Calculations on half-Heusler VRuSb(110) surface (12.7 Å film) with r²SCAN+rVV10 (remark: doubtful: the gap is so narrow that the bands may be crossed or inverted) yield a calculated bandgap of 0.1 eV.
With HSE12s, we obtain for Ti2Ni2Al (space group P4/mbm) a calculated bandgap of 0.0 eV.
Calculations on Cd2HgS2Te (space group Imm2) with HISS yield a calculated bandgap of 1.2 eV.
Calculations on Ca2PtPd(110) surface (space group Fm-3m) (4.9 Å film) with HSEsol yield a calculated bandgap of 0.0 eV.
With hybrid DFT (HSE06), we obtain for MgZrPdCu(110) surface (space group F-43m) (13.6 Å film) a calculated bandgap of 0.0 eV.
Calculations on Au2Ag6Sb(010) surface (space group Immm) (8.7 Å film) with DFT (r2SCAN) yield a calculated bandgap of 0.0 eV.
Calculations on Zr3RuO(110) surface (space group Cmcm) (6.3 Å film) with HSE12 yield a calculated bandgap of 0.0 eV.
Calculations on Y2Rh2Zn(010) surface (space group C2/c) (8.0 Å film) with hybrid DFT (HSE06) yield a calculated bandgap of 0.0 eV.